Computed values

gas-phase reaction MoCl5(SMe2) → MoCl5 + Me2S; PBE0-D3(BJ) (remark: this method missed its lab check); bond dissociation enthalpy (BDE) at 298 K 86.7 kJ/mol; reaction entropy at 298 K and 1 bar 164 J/(mol K)
the gas-phase reaction Sr(OiPr)2 → Sr(OiPr) + OiPr; ωB97M-V//PBE0-D3(BJ) (remark: not checked against measurements); bond dissociation enthalpy (BDE) at 298 K 388.8 kJ/mol; reaction Gibbs energy, Δ_rG, at T = 298 K and p = 1 bar 342 kJ/mol; reaction Gibbs energy, Δ_rG, at T = 500 K and p = 1 bar 308 kJ/mol; reaction Gibbs energy, Δ_rG, at T = 700 K and p = 1 bar 273 kJ/mol
the gas-phase reaction GeCl3(hmds) → GeCl3 + hmds, hmds: bis(trimethylsilyl)amido; ωB97M(2)//PBE0-D3(BJ) (remark: not checked against measurements); bond dissociation enthalpy (BDE) at 298 K 382.7 kJ/mol
gas-phase reaction ZrF(NMe2)3 → ZrF(NMe2)2 + NMe2; CCSD(T)//PBE0-D3(BJ) (remark: not checked against measurements); bond dissociation enthalpy (BDE) at 298 K 372.1 kJ/mol
gas-phase reaction Cu(hfac) → Cu + hfac, hfac: hexafluoroacetylacetonato; r²SCAN-D4//PBE0-D3(BJ) (remark: not checked against measurements); bond dissociation enthalpy (BDE) at 298 K 377.0 kJ/mol
the gas-phase reaction Ge(NH2)(NMe2)3 → Ge(NH2)(NMe2)2 + NMe2; r²SCAN-D4//PBE0-D3(BJ) (remark: not checked against measurements); bond dissociation enthalpy (BDE) at 298 K 262.2 kJ/mol
gas-phase reaction AlCl3(NH2Me) → AlCl3 + MeNH2; r²SCAN-D4//PBE0-D3(BJ) (remark: this method missed its lab check); bond dissociation enthalpy (BDE) at 298 K 174.4 kJ/mol
gas-phase reaction MoCl(OiPr)4 → MoCl(OiPr)3 + OiPr; ωB97M(2)//PBE0-D3(BJ) (remark: not checked against measurements); bond dissociation enthalpy (BDE) at 298 K 299.1 kJ/mol
gas-phase reaction SiF3(OSiH3) → SiF2(OSiH3) + F; r²SCAN-D4//PBE0-D3(BJ); bond dissociation enthalpy (BDE) at 298 K 666.8 kJ/mol
gas-phase reaction GeMe3(NH2) → GeMe3 + NH2; ωB97M(2)//PBE0-D3(BJ) (remark: not checked against measurements); bond dissociation enthalpy (BDE) at 298 K 378.6 kJ/mol
the gas-phase reaction Ag(hfac)(py) → Ag(hfac) + pyridine, hfac: hexafluoroacetylacetonato, py: pyridine; r²SCAN-D4//PBE0-D3(BJ) (remark: not checked against measurements); bond dissociation enthalpy (BDE) at 298 K 130.1 kJ/mol
gas-phase reaction CrCp(CO)2(NO) → CrCp(CO)2 + NO; CCSD(T)//PBE0-D3(BJ) (remark: not checked against measurements; a large T1 diagnostic); bond dissociation enthalpy (BDE) at 298 K 308.2 kJ/mol